DFT results

Q: What does LDA + Kubo-Greenwood on PBEsol geometries give for a random distribution of interstitial oxygen in WSi2 (I4/mmm, tetragonal) (c = 5.8/100 per lattice site, no phonons, direction-averaged) (remark: not checked against measurements; over 15% unsure, as the sampled cells differ; the extrapolation to zero broadening is over 20% unsure; the cells have too few levels near the Fermi level for a sure extrapolation; the host has few or slow carriers, so it may be off severalfold)?
A: The residual (zero-temperature) resistivity is 248 μΩ cm and the residual resistivity per unit defect concentration is 43 μΩ cm per % of sites.

Q: What does r2SCAN+rVV10//rev-vdW-DF2 give for an adlayer of iPr-dad on Ni(111) (1.32 nm² cell, iPr-dad: 1,4-diisopropyl-1,4-diazabutadiene) (remark: not checked against measurements; a forced packing, past saturation; its magnetic state may differ from rev-vdW-DF2's)?
A: The average chemisorption or physisorption energy per adsorbate at 3.0 per nm², negative if bound is -1.24 eV.

Task: estimate the ωB97M-V/SMD//B3LYP-D4 result for ethylenediamine-assisted hydrolysis of the Si–O bond in Si(OH)F2-OSiH3 (SiO2 cluster model) in aqueous solution (1 M etchant, 3 more waters treated explicitly, associative channel) (remark: this method missed its lab check).
Answer: electronic energy ΔE of the prereaction complex referenced to the free reactants -79.3 kJ mol⁻¹, electronic energy of the first saddle point (Si–O bond making with H transfer) relative to the separated-reactant asymptote -43.2 kJ mol⁻¹, electronic energy of the adduct intermediate relative to the separated reactants -80.2 kJ mol⁻¹, electronic energy ΔE of the second TS (rupture of the Si–O bond) measured from the separated reactants -54.4 kJ mol⁻¹ and relative electronic energy of the product complex (separated reactants set to zero) -80.4 kJ mol⁻¹

Q: What does CCSD(T)//ωB97X-D3(BJ) give for F atom elimination from CHF2CF2 upon gas-phase electron capture to leave the C2HF3⁻ anion (parent molecule: 1,1,2,2-tetrafluoroethyl radical) (remark: not checked against measurements)?
A: The minimum energy thermochemically required for the reaction at 0 K is 3.16 eV.

Task: estimate the ωB97X-D3(BJ) result for gaseous LaF⁺ (doublet, cation of: lanthanum monofluoride).
Answer: charge on the La atom from Hirshfeld population analysis (HPA) 1.31 e, charge on the F atom from Hirshfeld population analysis (HPA) -0.31 e, Hirshfeld spin population on the La atom 1.00 and Hirshfeld spin population on the F atom 0.00

Q: What does r2SCAN+rVV10 give for a surface Ti atom (bonded to 5 N; 0.2 Å below the surface's top heavy atom; one of 13 alike) of clean TiN(100)?
A: The shortest Ti-N bond distance is 2.00 Å and the Ti-N bond length (max) is 2.12 Å.

Task: estimate the ωB97M-V//ωB97X-D3(BJ) result for Cl atom elimination from CH2ClI upon gas-phase electron capture to leave the CH2I⁻ anion (remark: not checked against measurements).
Answer: minimum energy thermochemically required for the reaction at 0 K 2.27 eV

Q: What does PBEsol ΔSCF on r2SCAN+rVV10 geometries give for a Cl atom (bonded to Ta) of intact adsorbed TaCl5 on bare Cu(111) (coverage 1.14 per nm²) (remark: not checked against measurements; a charge-transfer final state, so the main line may lie higher)?
A: The Cl 2p3/2 BE shift (adsorbate-free surface's work function added, ref. Ta-bound Cl in TaCl5 gas, 2.27 Å from its non-H neighbor) is -3.23 eV.

Task: estimate the DFT-HSE06 result for a Si atom (bonded to 4 Si at 2.33 to 2.37 Å; 1.9 Å into the Si from the Si/SiO2 interface at the channel's lower face) in a stack of La-doped HfO2/SiO2 bilayer on the Si(001) substrate (remark: one small model of the interface).
Answer: Si IAO charge (ground state) -0.11 e

Task: estimate the DD-r2SCAN result for a Cu interstitial defect in monoclinic HfO2 (total spin moment of 0 μB in the +1 charge state and 1 μB in the 0 charge state) (remark: one charge is never the lowest (negative U); such values missed their lab check).
Answer: E_rel (q = +1, from the q = 0 geometry) 1.33 eV, S (q = +1, from the q = 0 geometry) 37, effective harmonic phonon energy of the q = +1 potential energy curve in the +1/0 configuration coordinate diagram 31 meV and effective harmonic phonon energy of the q = 0 potential energy curve in the +1/0 configuration coordinate diagram 29 meV

Task: estimate the r2SCAN with semicore states result for the 36 Ga atoms in amorphous In-Ga oxide (In:Ga = 1:1) (defect-free, quenched sample 3) (remark: such values missed their lab check; a learned potential made the glass).
Answer: ⁷¹Ga C_Q magnitude averaged over all sites 17.0 MHz, mean absolute ⁷¹Ga quadrupolar coupling constant C_Q over the 23 sites coordinated by 4 O atoms 16.2 MHz and mean absolute ⁷¹Ga quadrupolar coupling constant C_Q over the 11 sites coordinated by 5 O atoms 17.3 MHz

Q: What does harmonic transition-state theory on r2SCAN+rVV10//rev-vdW-DF2 give for H transfer to the surface, SiH2OC(CF3)(CHC(CF3)(O))* → SiHOC(CF3)(CHC(CF3)(O))* + H*, on Rh(111) (remark: the same calculation in rev-vdW-DF2 missed its lab check on barriers; no saddle, as the path falls straight to the products; the slab's lower magnetic state isn't used; a reactant or product has no intact minimum; further bonds break past the saddle)?
A: The log10 of the reverse rate constant in s⁻¹ at 300 °C, per site at unit coverages is 8.3.

Q: What does ωB97X-D3(BJ) give for the product complex of the gas-phase ligand exchange Rh(acac)(cod) + Zn(C2H5)2 → Rh(C2H5)(cod) + Zn(C2H5)(acac) (singlet; acac: acetylacetonate, cod: 1,5-cyclooctadiene)?
A: The entropy minus the summed entropies of the isolated reactants, all at 1 bar and 298 K is -190.7 J/(mol K), the length of the extra rhodium-zinc bond connecting the two reaction partners is 2.37 Å, the order of the additional rhodium-zinc bond between the two reacting species from Mayer analysis is 0.45, the length of the extra rhodium-carbon bond connecting the two reaction partners is 2.22 Å, the order of the additional rhodium-carbon bond between the two reacting species from Mayer analysis is 0.44 and the length of the extra rhodium-hydrogen bond connecting the two reaction partners is 2.20 Å.

Task: estimate the HSE06-D3(BJ)//r2SCAN+rVV10 result for the reaction GeCl4(g) → GeCl3* + Cl* (dissociative adsorption) at two bonded surface atoms (bare Si and bare Si) on otherwise H-terminated Si(110) (cell cross-section 1.25 nm² parallel to the surface) (remark: r2SCAN+rVV10 missed its lab check on barriers).
Answer: Ea (relative to the adsorbed state) 0.14 eV, transition-state energy relative to the separated reactants -0.41 eV, reverse reaction barrier 2.74 eV and overall activation energy, largest rise from any state to a later one 0.14 eV

Task: estimate the HSE06 on r2SCAN geometries result for an O atom (bonded to 3 In; to 3 In and 1 Zn without the defect; 2.70 Å from the defect) at an O vacancy (charge +2; the missing O was bonded to 3 In and 1 Zn; nearest metals In at 2.2 Å, In at 2.4 Å, In at 2.8 Å, In at 3.3 Å and Zn at 3.5 Å) in low-density amorphous InGaZnO4 (5.53 g/cm³) (remark: such values missed their lab check; a learned potential made the glass; includes a lasting rearrangement of the glass).
Answer: C_Q (e²qQ/h) of ¹⁷O 5.62 MHz

Q: What does DFT-HSE06 give for the H adatom on freestanding monolayer buckled arsenene (remark: such sites, shapes and spins missed their lab check)?
A: The h_H above the outer atomic plane (q = 0) is 1.28 Å, the Bader charge on H (q = 0) is -0.25 e, the net magnetic moment from spin at q = -1 is 0.0 Bohr magnetons, the d(H–As) to the nearest neighbour at q = -1 is 1.56 Å, the h_H above the outer atomic plane (q = -1) is 1.21 Å and the Bader charge on H (q = -1) is -0.29 e.

Q: What does ωB97M-V//ωB97X-D3(BJ) give for dissociative electron attachment to gas-phase MnBr(CO)2 producing MnBr(CO)⁻ and CO (remark: not checked against measurements; spin-contaminated)?
A: The minimum energy thermochemically required for the reaction at 0 K is -0.53 eV.

Q: What does CCSD(T)//PBE0-D3(BJ) give for the gas-phase reaction Al(C2H5)2F → AlH(C2H5)F + C2H4 (remark: the same calculation in ωB97M-V missed its lab check)?
A: The enthalpy of reaction at 298 K is 117.4 kJ mol⁻¹.

Q: What does harmonic transition-state theory on RPBE//rev-vdW-DF2 give for the H-transfer step from adsorbed NH2NH to the Ru(10-15) surface, NH2NH* → NH2N* + H*?
A: The log10 of the forward rate constant in s⁻¹ at 200 °C is 5.2, the log10 of the forward rate constant in s⁻¹ at 300 °C is 6.9, the log10 of the forward rate constant in s⁻¹ at 400 °C is 8.1 and the log10 of the reverse rate constant in s⁻¹ at 300 °C, per site at unit coverages is 5.4.

Q: What does RPBE on rescaled rev-vdW-DF2 geometries give for titanium substituting for a single nickel atom 3.8 Å beneath the nickel-terminated (100) surface of delta-Ni2Si (axes chosen so that b < a < c) (remark: the same calculation in rev-vdW-DF2 missed its lab check on pure metals; the clean slab may be magnetic)?
A: The energy to replace one nickel atom with titanium, using solid titanium and ferromagnetic solid nickel as reservoirs is 0.59 eV.

Q: What does ωB97M-V//r2SCAN+rVV10 give for the reaction O-H* + Y(MeCp)3 → O-Y(MeCp)2* + MeCpH (first ligand exchange) on hydroxylated (101) surface of α-cristobalite SiO2, 4.9 OH nm⁻², all single silanols (cell cross-section 1.63 nm² parallel to the surface) (remark: not checked against measurements)?
A: The adsorption energy before reaction (negative if bound) is -1.48 eV, the E(separated products) − E(separated reactants) is -0.84 eV, the reaction energy from separated reactants to separated products, best site found is -1.22 eV, the energy change from separated reactants to products still adsorbed on the surface is -1.63 eV and the E_des of the gaseous product is 0.79 eV.

Task: estimate the DFT-PBEsol result for t-Hf0.5Zr0.5O2:Yb (P42/nmc) with 18.8% Yb on the cation sublattice and 4.69% charge-compensating V_O on the O sublattice (zero pressure, one Hf13Zr13Yb6O61 SQS) (remark: the same calculation in r2SCAN+rVV10 missed its lab check; the tetragonal cell is distorted, and is tetragonal only on average; nearer to cubic than to tetragonal).
Answer: mean static dielectric constant at fixed strain 33.4, lowest principal clamped static permittivity ε^S 28.7, second-largest principal static permittivity at constant strain 31.4 and maximum principal static dielectric constant, strain-clamped 40.0

Q: What does DFT-PBEsol give for Ti at the Σ13 (431)[-111] symmetric tilt grain boundary in bcc Mo (solute coverage of one atom per 1.01 nm²) (remark: only its sign in r2SCAN was checked against measurements)?
A: The Rice-Wang change in work of separation per solute atom, solute at its most stable site on either fracture surface (negative if embrittling) is -0.12 eV.

Task: estimate the DD-r2SCAN result for C on O's site in beta-Ga2O3 (C2/m) (on the O site with 3 Ga neighbours at a mean 1.87 Å, net spin 1 μB at charge +5 and 0 μB at charge +4) (remark: it has rearranged away from the named sites; the same atoms are lower as another defect; an unsure charge correction; one vibration describes it poorly; such values missed their lab check).
Answer: S (q = +5, from the q = +4 geometry) 62, effective harmonic phonon energy of the q = +5 potential energy curve in the +5/+4 configuration coordinate diagram 21 meV, S (q = +4, from the q = +5 geometry) 89, effective harmonic phonon energy of the q = +4 potential energy curve in the +5/+4 configuration coordinate diagram 24 meV and FWHM at 0 K of the luminescence from electron capture by a centre of charge +5 0.38 eV

Task: estimate the r2SCAN+rVV10 result for the band of the free N-H stretch of hydrogen-bonded NH2 bonded to Hf and Si (one mode per cell) at the reacting site after the step N-H* + Hf(OMe)4 → N-Hf(OMe)3* + MeOH on β-Si3N4(0001) with 6.0 NH2 and 6.0 NH per nm² (1.5 nm² cell) (remark: the product may have lower forms).
Answer: avg. bond length (stretching bonds) 1.016 Å and Cartesian force constant of the bonded pair projected onto the bond axis 39.9 eV/Å²

Q: What does r2SCAN+rVV10 give for ZrO2 (Pca2₁) doped with Si at 6.25% of the cation sublattice (coherent with the (001) plane of the polar phase at +2% biaxial strain, in its own most stable orientation, one SQS supercell (Zr30Si2O64)) (remark: not checked against measurements; the best-oriented polar phase is strongly distorted)?
A: The calculated energy gap (counting any defect levels) is 4.4 eV.

Q: What does a collision-limit estimate on PBE0-D3(BJ) give for the gas-phase reaction TaO(OiPr)3 → TaO(OiPr)2 + OiPr (remark: not checked against measurements)?
A: The upper limit of log10 k∞ (k∞ in s⁻¹) at 200 °C is -31.2, the upper limit of log10 k∞ (k∞ in s⁻¹) at 300 °C is -22.0 and the upper limit of log10 k∞ (k∞ in s⁻¹) at 400 °C is -15.6.

Task: estimate the ωB97M-V/SMD//B3LYP-D4 with no outer waters and a literature proton hydration energy result for the reaction of [Ti(OH)4(H2O)2] with HSO4⁻ and H⁺ in water to give [TiO(SO4)(H2O)4] and H2O (ligand, in any protonation state: sulfate) (remark: not checked against measurements, and ωB97M-V/SMD's mean absolute error on binding constants is 8.1 log units).
Answer: base-10 logarithm of the equilibrium constant at 25 °C 6.4 and ΔG°_rxn(25 °C) -36.5 kJ mol⁻¹

Task: estimate the DFT-r2SCAN result for a pair made of an As dopant on a P site and a vacancy on the P sublattice in zincblende InP (F-43m, cubic) (in the energetically most favorable arrangement on its migration route) (remark: a rival form or path lies close; this method missed its lab check).
Answer: relaxation volume ΔV_rel of the +1 charge state, Fermi energy at the valence band edge -3.1 Å^3 and charge-state +1 relaxation volume, Fermi level pinned to the conduction band edge 10.6 Å^3

Task: estimate the r2SCAN-D4//ωB97X-D3(BJ) result for the gas-phase protolysis Co(tmeda)Cl2 + HCOOH → Co(tmeda)(HCOO)Cl + HCl (tmeda: tetramethylethylenediamine) (remark: the same calculation in ωB97M-V missed its lab check on transition metals' reaction enthalpies).
Answer: ΔH_rxn at 298 K 29.1 kJ mol⁻¹

Task: estimate the HSE06-D3(BJ)//r2SCAN+rVV10 result for the reaction Y* + 3 F* + SiCl4(g) → Y vacancy + YF2Cl(g) + SiFCl3(g) at a top Y atom (originally bonded to 8 F) on YF3(010) (simulation cell with a 1.66 nm² cross-section parallel to the surface) (remark: r2SCAN+rVV10 missed its lab check on which materials etch).
Answer: overall reaction energy per atom removed 5.48 eV

Q: What does optB88-vdW//rev-vdW-DF2 give for the reaction Ni(Cp)* → Ni(cyclo[CCHCHCHCH])* + H* on Al/Ni-terminated NiAl(110) precovered with 3.2 I per nm² (0.94 nm² of surface per periodic cell) (remark: this method puts whole depositions too far uphill)?
A: The energy change of the surface reaction, each species adsorbed on its own is 1.09 eV.